We ran HSE06 on H at an interstitial site in amorphous Sn-Zn oxide (Sn:Zn = 1:1 at. ratio) (structure 5, 155 atoms per cell) (remark: a learned potential made the glass; not checked against measurements; the RPA puts such levels lower in energy) and found that its charge transition level ε(+1/-1) below the CBM using the lowest-energy site of each charge state (-1 state restricted to the hydride) is -0.96 eV and its CTL (+1/-1) depth from the CBM, most stable site at each charge is -0.67 eV.
We ran PBEsol on rescaled r2SCAN geometries on an extra O atom in amorphous W39Si23N38 (in one cell, at the most stable site, with nearby atoms Si 1.69, Si 1.74, W 2.17 Å away, without zero-point energy) (remark: not checked against measurements; a learned potential made the glass) and found that its incorporation energy per atom at the most stable site (triplet O$_2$ gas reference) is -4.17 eV.
When In diffusing by the vacancy mechanism in titanium disilicide [Cmcm, no. 63] (on the Si site, paired with a V_Si, axes a < c < b) is calculated with RPBE on r2SCAN geometries (remark: not checked against measurements; activation energies built on it missed their lab check), the migration energy along [100] is 0.73 eV, the in-plane (010) migration barrier, upper bound is 0.75 eV, the upper-bound activation energy for migration in three dimensions is 2.14 eV and the peak energy of the highest impurity–vacancy exchange step, measured from the most strongly bound impurity–vacancy pair is 0.22 eV.
We ran RPBE//rev-vdW-DF2 on the elementary step Si$_3$H$_8$(ads) + F(ads) → SiH$_3$SiH$_2$SiH$_2$(ads) + HF(ads) on Si-terminated NbSi$_2$(10$\bar{1}$2) at a precoverage of 16.3 F nm⁻² (1.53 nm² of surface per periodic cell) (remark: the surface itself rearranges; the layer rearranges into a lower form than its reference; it may split as it lands; the layer rearranges into a higher form than its reference, and a lower one may exist; the layer has a lower arrangement that the search missed; may include a further rebuilding of the surface) and found that its E$_a$ relative to separately adsorbed reactants is 1.94 eV.
When an N dangling bond (backed by two Ga and one Al) near the interface of Si$_3$N$_4$ on the polar faces of Al$_{0.25}$Ga$_{0.75}$N (1.1 Å inside Al$_{0.25}$Ga$_{0.75}$N from interface 2, Si$_3$N$_4$/Al$_{0.25}$Ga$_{0.75}$N on the (000$\bar{1}$) N face) is calculated with TASK (remark: one site in one model; the same calculation in HSE06 failed its lab check on Si and SiC), the thermodynamic charge-state transition energy (0/-1) from the valence band top of Al$_{0.25}$Ga$_{0.75}$N is 1.05 eV.
We ran HSE06-D3(BJ)//r2SCAN+rVV10 on the etch step (*N)2(*NH)SiCl + HCl(g) + H2O(g) → (*N)2SiCl2···*NH2 + H2O(g) (HCl adding across the Si-N back bond (to *NH), with H2O as the proton's relay) on β-Si3N4(0001) with 6.0 Cl and 6.0 NH per nm² (1.50 nm² cell) (remark: not checked against measurements; the by-product is still bonded) and found that its reaction energy ΔE$_r$ (free reactants to adsorbed products, desorption excluded) is 1.49 eV and its E$_{des}$ of the gaseous product is 0.24 eV.
We ran RPBE on a regular Al-O bond near the interface of Al$_2$O$_3$ on 4H-SiC(0001) (1.3 Å into the amorphous Al2O3 from interface 1, the Si face, (0001), of 4H-SiC against Al2O3, total charge 0, reaction: Al-O + H2 → Al-H + H-O) (remark: one path at one site in one model; the bonds that change differ from those named; not checked against measurements) and found that its energy barrier from the initial state to the transition state is 1.14 eV, its E$_{TS}$ − E$_{FS}$ is 0.30 eV and its ΔE = E$_{final}$ − E$_{initial}$ is 0.84 eV.
When the band of the antisymmetric C-H stretch of CH3 bonded to Si (6 modes per cell) at the reacting site after the step SiMe3(NMe2) → SiMe3* + NMe2* on bare InAs(110) (1.6 nm² cell) is calculated with rev-vdW-DF2 (remark: the product may have lower forms), the intensity-weighted average harmonic wavenumber is 2997 cm-1.
When a free-standing (110) nanofilm (thickness 0.95 nm) of ScAl intermetallic [Pm$\bar{3}$m, no. 221] (conduction along [1$\bar{1}$0] at 300 K, 4 atomic planes thick) is calculated with r2SCAN (remark: not checked against measurements), the ballistic conductance per unit width G/W is 4.86 G₀/nm, the ballistic Landauer conductance per cross-sectional area G/A is 0.394 ×10¹⁵ S/m², the (G$_{bal}$/A)/(G$_{bal}$/A)_bulk is 1.02 and the fraction of bulk conductivity at the same constant scattering time is 0.668.
We ran ωB97M-V//ωB97X-D3(BJ) on gaseous V(NtBu)F2 (name: (tert-butylimido)difluorovanadium) (remark: not checked against measurements) and found that its adiabatic electron affinity EA_ad is 1.84 eV.
When N on O's site in anatase TiO2 [I41/amd] (net spin 0 μB at charge +7 and 1 μB at charge +6) is calculated with r2SCAN (remark: it has rearranged away from the named sites; the same atoms are lower as another defect; one charge is never the lowest (negative U); an unsure charge correction; the carrier changes its orbital on the way; from an extrapolated curve; such barriers missed their lab check, and real ones can be far lower), the height of the crossing point above the initial-state minimum in the configuration coordinate diagram, electron capture at q = +7 is 0.02 eV and the E$_b$ (Marcus), electron capture, q = +7 is 0.01 eV.
When the aqueous wet-etch step in which two HF together break the Si-N bond of the SiCN model Si(CH$_2$SiH$_3$)(OH)$_2$-NHSiH$_3$ (explicit solvation by 3 extra waters, 1 molar etchant in preassociated form, associative channel) is calculated with r2SCAN-D4/SMD//B3LYP-D4 (remark: this method missed its lab check; the change with temperature is unreliable; ωB97M-V's Si-N barriers are far below those from measured etch rates), the log10 of the per-bond transition state theory rate in s⁻¹ at 80 °C with 1 M preformed etchant complex is 5.6.
We ran r2SCAN+rVV10 on r2SCAN geometries on cleavage along the (111) plane of zirconium nitride [Fm$\bar{3}$m, no. 225] (cleavage between adjacent N and Zr planes spaced 1.32 Å apart) (remark: not checked against measurements; r2SCAN probably overstates the clean faces' magnetism) and found that its relaxed W$_{sep}$ (1×1 cell, total for the two surfaces) is 6.26 J/m2, its rigid decohesion energy (sum over both surfaces, no relaxation) is 9.99 J/m2 and its critical stress σ$_c$ for rigid cleavage, estimated at the r²SCAN peak-stress opening is 56.2 GPa.
When the aqueous [VO$_2$F$_3$]²⁻/[VOF$_3$(OH)]²⁻ couple with H⁺ uptake is calculated with PBE0-D3(BJ)/SMD//B3LYP-D4 with 12 explicit outer waters (remark: the method's mean absolute error on like measurements is 0.19 V), the E°_red (vs. SHE) is 0.84 V.
We ran HSE06 on r2SCAN geometries on an O atom (bonded to 1 In and 2 Ga; 3.60 Å from the defect) at interstitial H (charge +1; as a hydroxyl; nearest metals Ga at 2.4 Å, In at 2.6 Å, Zn at 2.7 Å, Ga at 2.9 Å and Zn at 3.4 Å) in InGaZnO$_4$ (amorphous, low density, 5.24 g/cm³) (remark: such values missed their lab check; a learned potential made the glass) and found that its ¹⁷O quadrupolar coupling constant C_Q is 5.51 MHz.
We ran HSE06 on Fe on Si's site in Si2CN4 [Aea2] (remark: a charge may not be stable; this method missed its lab check) and found that its q$_{max}$ (stable charge states) is 1 e.
When a Li dopant on a Sc site in ScAl$_7$N$_8$ (scandium aluminum nitride) [Cm, no. 8] (chemically ordered alloy) is calculated with r2SCAN (remark: the spin is unsure), the number of singly occupied orbitals in the +3 charge state is 1, the number of singly occupied orbitals in the 0 charge state is 2, the number of singly occupied orbitals in the -1 charge state is 1, the number of singly occupied orbitals in the -2 charge state is 0.0, the m$_{loc}$(Li), q = +3, PAW-sphere projection is 0.01 μB and the m$_{loc}$(Li), q = 0, PAW-sphere projection is 0.03 μB.
When clean Co(0001) (simulation cell with a 0.63 nm² cross-section parallel to the surface) is calculated with RPBE//r2SCAN+rVV10, the work function is 4.83 eV.
When an O atom (bonded to 2 In and 2 Ga; 3.02 Å from the defect) at an O vacancy with one H 4.0 Å away (charge -1; as H on metal; the missing O was bonded to 2 In and 2 Zn; the metals nearest to the vacant site are Ga at 1.6 Å, In at 1.6 Å, Zn at 2.1 Å, Ga at 3.2 Å and Zn at 3.4 Å) in a-In–Ga–Zn–O with cation ratio In:Ga:Zn = 3:1:1 is calculated with LAK on r2SCAN geometries (remark: such values missed their lab check; a learned potential made the glass; it may ionize in a larger cell; metals trap two of the electrons, and in HSE06 such forms are almost never as stable as charge +1), the ¹⁷O quadrupolar coupling constant C_Q is 3.37 MHz.
We ran ωB97M-V/SMD//B3LYP-D4 on hydrolytic cleavage of the silicon–oxygen bond of the SiO$_2$ model compound Si(OH)$_2$F-OSi(OH)$_3$ by H2O in an aqueous medium (1 further explicit water, in pure water, an alternative to the lowest path found, associative path) (remark: this method missed its lab check) and found that its activation free energy at 25 °C (largest rise from the reactants or any earlier minimum) is 81.5 kJ/mol.
When sigma-5 (210)[001] symmetric tilt grain boundary in fcc Ag with N impurity (A = 0.75 nm² per solute) is calculated with r2SCAN (remark: not checked against measurements), the E(solute at its most stable site on either fracture surface) − E(solute on an interstitial site in bulk Ag) is -0.53 eV.
When deposition of solid Mo from gaseous Mo(PF3)6 and (CH3)2NNH2 by Mo(PF3)6 + 6 (CH3)2NNH2 → Mo + 12 HCN + 6 PH3 + 18 HF, with all other species gaseous is calculated with rev-vdW-DF2 (remark: this method missed its lab check, putting depositions too far uphill), the free energy of reaction, ΔG$_r$, at 300 °C and a partial pressure of 1 bar for each gas is 0.37 eV.
When Sc on In's site in zinc-blende InSb [F-43m] is calculated with HSE06, the d$_{min}$(Sc–Sb), q = 0 is 2.83 Å and the off-centre displacement of the Sc atom at charge 0 is 0.13 Å.
We ran PBEsol on HSE06 geometries on Hf on Si's site next to interstitial Na in alpha-quartz SiO2 [P3221] (charge 0, spin 1/2, about C1 symmetry, nucleus: Si with 4 O at 1.58 to 1.64 Å, 3.52 Å from the atom with the most spin) (remark: this charge is never the stable one; the isotropic part lacks core polarization) and found that its ²⁹Si Fermi contact term is -13.8 MHz and its anisotropic ²⁹Si hyperfine constant b (A∥ = a + 2b) is -0.69 MHz.
We ran DLPNO-CCSD(T)/CBS//B3LYP-D4 plus ωB97M-V/SMD solvation on the aqueous reaction NH2OH + H16Si10 (SMILES [SiH2]1[SiH]2[SiH2][SiH]3[SiH2][SiH]1[SiH2][SiH]([SiH2]2)[SiH2]3) → H17NOSi10 (SMILES NO[SiH]1[SiH]2[SiH2][SiH]3[SiH2][SiH]([SiH2]2)[SiH2][SiH]1[SiH2]3) + H2 (solutes in molecular (undissociated) form, 1 M in pure water, implicit solvation only) (remark: checked against only a few measurements) and found that its reaction Gibbs energy Δ$_r$G at 25 °C is -36.7 kJ/mol.
We ran r2SCAN on an In atom (bonded to 5 O; to 6 O without the defect; 3.88 Å from the defect) at an O vacancy with one H 4.8 Å away (charge -1; as H on metal; the missing O was bonded to 1 In and 2 Zn; the metals nearest to the vacant site are In at 1.4 Å, Zn at 2.0 Å, Zn at 2.5 Å, Zn at 3.1 Å and Zn at 3.3 Å) in a-In–Ga–Zn–O with cation ratio In:Ga:Zn = 1:1:2 (remark: such values missed their lab check, which had only other elements; a learned potential made the glass; metals trap two of the electrons, and in HSE06 such forms are almost never as stable as charge +1) and found that its ¹¹⁵In quadrupole coupling C_Q (eQV_zz/h) is 268 MHz and its electric field gradient asymmetry parameter is 0.21.
When one impact of a neutral 50 eV Ar atom on freestanding graphene (75° off normal, 0 K slab, initial line of flight 1.77 and 1.39 Å from two C atoms of the top layer, depth z positive into the slab from the outermost host atom) is calculated with r2SCAN molecular dynamics (remark: one trajectory, not a mean), the depth coordinate of the projectile at time 0.8 fs is -3.48 Å, the depth coordinate of the projectile at time 5 fs is -3.31 Å, the depth coordinate of the projectile at time 9.2 fs is -3.14 Å, the depth coordinate of the projectile at time 13.4 fs is -2.98 Å, the depth coordinate of the projectile at time 17.6 fs is -2.81 Å and the depth coordinate of the projectile at time 21.8 fs is -2.65 Å.
We ran r2SCAN on the F interstitial in diniobium nitride [P$\bar{3}$1m, no. 162] (another low-energy site, F with 6 Nb and 8 N neighbors, 2.18 Å from the nearest ideal Nb lattice position) (remark: rough, from a coarse k-mesh) and found that its defect relaxation volume is 5.4 Å3.
We ran HISS on an O vacancy with added 2 H near the interface of amorphous ZrO2 on amorphous Al2O3 (0.1 Å into the amorphous Al2O3 from interface 1) (remark: one site in one model; the defect moves or rebonds away from this site; a lower structure may be missing; the passivant doesn't stay bonded at the defect; its depth differs with its charge; not checked against measurements) and found that its reaction energy for defect passivation using H$_2$ molecules as source or sink of atoms, Fermi level at the middle of the amorphous ZrO$_2$ band gap (exothermic negative) is -0.84 eV.
When wurtzite Zn0.67Mg0.33O with Al on 4.17% of the cation sites and compensating vacancies on 2.08% of the cation sites (stress-free, one quasi-random Zn29Mg16Al2O48 cell, uniform polarization reversal through the layered hexagonal structure) is calculated with LDA (remark: not checked against measurements), the energy barrier for polarization reversal is 41.2 meV per formula unit and the E$_{reversed}$ − E$_{initial}$ (dopants fixed in place) is -1.9 meV per formula unit.
We ran r2SCAN on silicon carbide [F$\bar{4}$3m, no. 216] (compressed along the [111] axis, cell otherwise free to relax) and found that its elastic modulus E in the small-strain limit is 569 GPa.
We ran PBEsol on rescaled r2SCAN geometries on the P interstitial in tantalum [Im$\bar{3}$m, no. 229] (p(P2) = 1 bar, compound formation neglected) (remark: not checked against measurements; beyond the dilute limit, so only a formal value) and found that its log10 of the equilibrium concentration of dissolved P in atoms per host atom at 100 °C is 3.4, its log10 of the equilibrium concentration of dissolved P in atoms per host atom at 400 °C is -0.1 and its log10 of the equilibrium concentration of dissolved P in atoms per host atom at 800 °C is -1.7.